Simulation summary

At the r2SCAN+rVV10 level, a surface O atom (bonded to 2 Al, and to Si of the adsorbate; 0.4 Å above the adsorbate-free surface's top heavy atom) beside reacted SiMe3(OH) (split into C2H7OSi (on Al and O) and CH3 (on Al)) on bare, unpassivated (0001) surface of the α polymorph of Al$_2$O$_3$ (0.73 nm⁻² coverage) (remark: other products may be lower) shows a distance from O to its nearest bonded Al neighbour of 1.93 angstrom, an O-Al bond length (max) of 2.03 angstrom and an O–Si(ads) bond length of 1.67 angstrom.